- hydroxylated monoclinic HfO2(-111), with 2.3 terminal OH and 2.3 bridging OH per nm², C atom (in C7H12NOZr; bonded to 3 H and N; one of 2 alike) of the adsorbed product of the step O-Zr(C5H5)(NMe2)2* + H2O → O-Zr(C5H5)(NMe2)(OH)* + HNMe2 (earlier: ZrCp(NMe2)3 binds at O-H and loses NMe2 as HNMe2), coverage 0.76 per nm²: PBEsol ΔSCF on r2SCAN+rVV10 geometries (remark: not checked against measurements; the product may have lower forms) core-level C 1s binding-energy shift (relative to C bonded to 3 H and N in gaseous ZrCp(NMe2)3) -0.51 eV
- AlV₂C in P6₃/mmc, B bound to the V vacancy: DFT (r2SCAN) (remark: not checked against measurements) log10 of the vacancies per host atom needed to trap half of the B (100 °C) -24.7, log10 of the vacancies per host atom needed to trap half of the B (400 °C) -13.6, log10 of the vacancies per host atom needed to trap half of the B (800 °C) -8.5
- the reaction NbBr5* → NbBr4* + Br* on Si-terminated NbSi2(10-12) precovered with 5.2 I per nm², 1.53 nm² cell: harmonic transition-state theory on optB88-vdW//rev-vdW-DF2 (remark: the same calculation in rev-vdW-DF2 missed its lab check on clean surfaces' barriers; the saddle has no imaginary mode on a rigid slab; the surface itself rearranges; the layer rearranges into a higher form than its reference, and a lower one may exist; may be too fast, as any rise to the separated fragments isn't counted) log10 of the reaction probability per collision from the gas (300 °C, if the layer doesn't block it) -11.6
- α-Bi₂Te₃, interstitial gold (Auᵢ): r2SCAN+rVV10 with HSE06 band edges (remark: a charge may not be stable; a lower state may be missing; a further charge may be stable; this method missed its lab check) highest stable charge 1 e, lowest stable charge -1 e
- Pd2Si in P-62m, Ge migration by the interstitial mechanism: PBEsol on r2SCAN geometries (remark: not checked against measurements) migration barrier (along [001]) 3.26 eV, upper bound on the migration barrier (in all three dimensions) 3.97 eV, solution energy at the highest saddle (against bulk Ge) 3.55 eV
- baddeleyite (ZrO₂), defect pair of chlorine incorporated on the oxygen sublattice and gallium incorporated on the zirconium sublattice (ClO–GaZr), lowest-energy configuration for each charge state: hybrid DFT (HSE06) (remark: not checked against measurements) transition level above the valence band top at a hydrostatic volume change of -1.5% (0/-2) 5.061 eV, transition level above the valence band top at a hydrostatic volume change of +1.5% (0/-2) 5.046 eV, transition level above the valence band top at +2% biaxial strain in the (001) plane (0/-2) 4.890 eV, transition level above the valence band top at -1% strain under uniaxial stress along [100] (0/-2) 5.051 eV, transition level above the valence band top at +1% strain under uniaxial stress along [100] (0/-2) 5.029 eV
- uncovered (110) face of tungsten, band of the up-and-down vibration of H bonded to three W (mixed with the in-plane vibration of H bonded to three W; one mode per cell) at the reacting site after the step EtSH → SEt* + H* (EtSH dissociates at a bond to H), cell area 1.1 nm²: r2SCAN+rVV10 (remark: the product may have lower forms) share of the named motion in the band 63 %
- uncovered (111) face of rhodium, band of the antisymmetric deformation of CH3 bonded to Al (mixed with the antisymmetric deformation of CH3 bonded to Al and Rh; 2 modes per cell) at the reacting site before the step Cl* + AlMe2* → AlMe2Cl (earlier: AlMe2Cl monomer dissociates at its bond to Cl), cell area 1.0 nm²: r2SCAN+rVV10 (remark: not checked against measurements) infrared intensity (per cell, field normal to the surface) 0.0 km/mol
- amorphous SiO2 with 4.1 F per nm², etch step (*O)2SiF2 + CF2(g) → (*O)SiF2-CF2-*O (CF2 inserting into the Si-O back bond; once the site has reacted with 1 HF), at a site with one Si that starts bonded to F at 1.56, F at 1.57, O at 1.60 and O at 1.60 Å, whose 1.60 Å bond breaks, 1.45 nm² cell: RPBE//r2SCAN+rVV10 (remark: not checked against measurements; an adsorbed atom ends beneath the surface; one patch of a glass that a learned potential made; one site of one small amorphous model; the surface is metastable, as it has a lower form) reaction energy (from the separated reactants to the product, at the best site found) -0.40 eV
- Al₃Ni₂ in P3̄m1, Y impurity, chemical-potential range limited by precipitation of the pure elements or by vacancies forming spontaneously, without other compounds as competing phases: PBEsol on r2SCAN geometries (remark: the same calculation in r2SCAN missed its lab check; this route is in doubt) equilibrium activation energy of diffusion by Ni vacancies, from its most stable site (Ni-rich) 6.26 eV, equilibrium activation energy of diffusion by Al vacancies, from its most stable site (Ni-rich) 2.50 eV, equilibrium activation energy of diffusion by Ni vacancies, from its most stable site (Al-rich) 2.13 eV, equilibrium activation energy of diffusion by Al vacancies, from its most stable site (Al-rich) 3.54 eV
- diamond (C), defect pair of a substitutional beryllium impurity and a substitutional germanium impurity (BeC–GeC), lowest-energy configuration for each charge state: DD-r2SCAN lowest principal value of the elastic dipole (positive if it expands the crystal) (charge -1, Fermi level at the valence band top) 24.7 eV, middle principal value of the elastic dipole (positive if it expands the crystal) (charge -1, Fermi level at the valence band top) 45.7 eV, highest principal value of the elastic dipole (positive if it expands the crystal) (charge -1, Fermi level at the valence band top) 45.7 eV
- amorphous In-Ga-Zn oxide (In:Ga:Zn = 1:2:1), In atom (bonded to 5 O; 3.45 Å from the defect) at an O vacancy (charge +2; the missing O was bonded to 1 In and 2 Ga; nearest metals In at 2.4 Å, Ga at 2.4 Å, Zn at 2.7 Å, Zn at 2.8 Å and Zn at 3.0 Å): DFT (r2SCAN) (remark: such values missed their lab check, which had only other elements; a learned potential made the glass) quadrupole coupling C_Q of ¹¹⁵In -241 MHz, field-gradient asymmetry η 0.85
- fourth intermediate in the aqueous cleavage of the Si-O bond of SiF3-OAl(OH)2(H2O) (a cluster model of a silicate of Al) by HF with H3O⁺, 3 further explicit waters, etchant at 1 mol/L, its parts already together, associative path; at this point: adduct: ωB97M-V/SMD//B3LYP-D4 Si-O Wiberg bond order (bond to the leaving group) 0.44, intrinsic atomic orbital charge on the central Si 1.97 e, intrinsic atomic orbital charge on the leaving O -0.85 e
- 4H-SiC in P63mc, Ga on Si's site next to interstitial C, 4H polytype, charge 0, spin 1/2, on the quasi-cubic site of Si, about Cs symmetry, nucleus: Si with 4 C at 1.86 to 1.90 Å, 3.27 Å from the atom with the most spin, mean of 2 alike: hybrid DFT (HSE06) (remark: rough, as it's sensitive to the k-mesh; the isotropic part lacks core polarization) isotropic ²⁹Si hyperfine coupling a -11.4 MHz, axial ²⁹Si hyperfine coupling b (A∥ = a + 2b) -0.17 MHz
- diffusion of the pair of substitutional Mn and a vacancy on Ti sites along the (131) twin boundary in C54 TiSi2, a < b < c: DFT (r2SCAN) (remark: not checked against measurements) segregation energy from the same defect in bulk TiSi2 (negative if bound) -1.28 eV
- gaseous SiMe3(NiPr2), name: (diisopropylamino)trimethylsilane: binary-encounter-Bethe (BEB) theory on Hartree-Fock orbitals with an ωB97M-V threshold (remark: this method missed its lab check) peak total electron-impact ionization cross section 29.8 Å²
- surface reaction SiH₃Cl_ad → SiH₃_ad + Cl_ad on Si-terminated WSi₂(112) (tetragonal phase) in the presence of 16.9 coadsorbed F per nm², surface cell area 1.24 nm²: rev-vdW-DF2 (remark: not checked against measurements; the surface itself rearranges; the layer rearranges into a higher form than its reference, and a lower one may exist; the layer has a lower arrangement that the search missed; may include a further rebuilding of the surface) reaction energy (each species adsorbed separately) 1.00 eV
- uncovered (110) face of molybdenum, band of the in-plane vibration of H bonded to three Mo (the highest in wavenumber of 3 such; one mode per cell) at the reacting site after the step SiH3* → SiH2* + H* (earlier: SiH4 dissociates at its bond to H), cell area 1.1 nm²: rev-vdW-DF2 (remark: not checked against measurements; the product may have lower forms) infrared intensity (per cell, field normal to the surface) 0.2 km/mol
- HfN in Fm3̄m, vacancy-mediated chromium diffusion, replacing hafnium, with a hafnium-site vacancy as its partner: PBEsol on r2SCAN geometries (remark: not checked against measurements; activation energies built on it missed their lab check) migration barrier (in all three dimensions) 3.54 eV, top of the highest hop in which the guest moves (above the lowest guest-vacancy pair) 2.09 eV
- SiH₃Cl adsorbed on Ni-terminated δ-Ni₂Si(100) (axes b < a < c) precovered with 13.4 Si per nm², surface cell area 1.05 nm²: RPBE//rev-vdW-DF2 (remark: the same calculation in rev-vdW-DF2 missed its lab check on clean surfaces; it may split as it lands; it binds differently on the clean surface) change in adsorption energy from the clean surface (positive if weaker) 1.25 eV
- amorphous In-Ga-Zn oxide (In:Ga:Zn = 1:4:1), O atom (bonded to 1 In and 2 Ga at 1.85 to 2.13 Å), defect-free, quenched sample 3: r2SCAN with semicore states (remark: such values missed their lab check; a learned potential made the glass) quadrupole coupling C_Q of ¹⁷O 4.97 MHz
- missing O atom near the interface of amorphous HfO₂ with amorphous Al₂O₃, 1.9 Å into the amorphous HfO2 from interface 1, total charge +2, reaction: H in the O vacancy + H on a nearby anion → the vacancy + H2: HISS (remark: one path at one site in one model; the vacancy has moved by the end; the reactants have a lower arrangement; not checked against measurements) reaction energy (final less initial state) -1.91 eV
- Ni(CH₂CHCH₂)₂* on NiSi₂(111) (Si-terminated) with 7.8 Cl per nm² pre-adsorbed, surface cell area 1.15 nm²: RPBE//rev-vdW-DF2 (remark: the same calculation in rev-vdW-DF2 missed its lab check on clean surfaces; it may split as it lands; it binds differently on the clean surface) change in adsorption energy from the clean surface (positive if weaker) 1.60 eV
- gaseous Ir(EtCp)(CO)2, name: dicarbonyl(ethylcyclopentadienyl)iridium: binary-encounter-Bethe (BEB) theory on G0W0 levels//ωB97X-D3(BJ) (remark: not checked against measurements) total electron-impact ionization cross section at 8 eV 0.131 Å², total electron-impact ionization cross section at 10 eV 0.938 Å², total electron-impact ionization cross section at 12 eV 2.42 Å², total electron-impact ionization cross section at 15 eV 5.19 Å², total electron-impact ionization cross section at 20 eV 11.4 Å², total electron-impact ionization cross section at 30 eV 20.7 Å²
- amorphous In2O3, In atom (neighbours O at 2.02, 2.06, 2.06, 2.15 and 2.47 Å; nearest metal In at 3.31 Å; 3.27 Å from the defect) at interstitial H (charge +1; as a hydroxyl; nearest metals In at 2.6 Å, In at 2.7 Å, In at 3.1 Å, In at 3.3 Å and In at 3.4 Å): r2SCAN ΔSCF (remark: not checked against measurements; a learned potential made the glass; includes a lasting rearrangement of the glass; without the cell's charged background, about 0.2 eV higher per unit of positive charge) core-level In 3d binding-energy shift (relative to its element's mean in the defect-free film) 0.03 eV
- ZnO, defect pair of indium incorporated on the zinc sublattice and nitrogen incorporated on the oxygen sublattice (InZn–NO), charge 0, C3v symmetry, local vibrational mode: the 2nd highest of 2, 2-fold degenerate: PBEsol at r2SCAN's lattice (remark: its lab check passed, but had no case like this) harmonic wavenumber 607 cm-1
- the aqueous cleavage of the Si-N bond of Si(NH2)F2-NHSiH3 (a cluster model of silicon nitride) by two HF, 3 further explicit waters, etchant at 1 mol/L, its parts already together, associative path: ωB97M-V/SMD//B3LYP-D4 (remark: this method missed its lab check) electronic energy of the third intermediate relative to the separated reactants (adduct) -205.4 kJ/mol, electronic energy of the product complex relative to the separated reactants -206.9 kJ/mol
- melt-quenched amorphous InGaZnO₄ (quench rate 3 K/ps), O atom (bonded to 1 In and 3 Zn; 2.54 Å from the defect) at an O vacancy holding two H (charge +2; as one H on metal and a hydroxyl; the missing O was bonded to 2 In and 2 Zn; nearest metals In at 2.1 Å, In at 2.1 Å, Zn at 2.2 Å, Zn at 2.5 Å and Ga at 3.4 Å): DFT (r2SCAN) (remark: such values missed their lab check; a learned potential made the glass) quadrupole coupling C_Q of ¹⁷O 2.84 MHz, field-gradient asymmetry η 0.71
- Ta in Im-3m, randomly placed Cu atoms on Ta sites, 12.0 per 100 lattice sites: DFT-PBEsol density 16.4 g/cm³, volume change from the perfect crystal with as many sites (uncertain by 0.5 points or more) -3.6 %
- a Si dangling bond (backed by two O and one Si) near the interface of SiO2 on Si(001) (model 2), 0.9 Å into the amorphous SiO2 from interface 1, total charge +1, reaction: Si-H → H in one of that atom's back bonds: DFT (r2SCAN) (remark: one path at one site in one model; the bonds that change differ from those named; the same calculation in HSE06 missed its lab check) energy of the transition state relative to the neutral passivated site alone and a hole at the valence edge of Si 2.63 eV
- alpha-Al₂O₃ in R3̄c, defect pair of carbon incorporated on the oxygen sublattice and lanthanum incorporated on the aluminum sublattice (CO–LaAl), charge -1, spin 1/2, about C1 symmetry, nucleus: O with 3 Al at 1.80 to 1.93 Å and 1 La at 2.19 Å, 4.26 Å from the atom with the most spin: PBEsol on HSE06 geometries isotropic ¹⁷O hyperfine coupling a -7.68 MHz, axial ¹⁷O hyperfine coupling b (A∥ = a + 2b) -3.08 MHz, quadrupole coupling eQVzz/h of ¹⁷O 3.34 MHz, net spin on the atom (in its Voronoi cell) 0.018 electrons
- ZnSe, niobium incorporated on the zinc sublattice (NbZn): hybrid DFT (HSE06) emission width at 300 K (electron capture at charge +2) 0.30 eV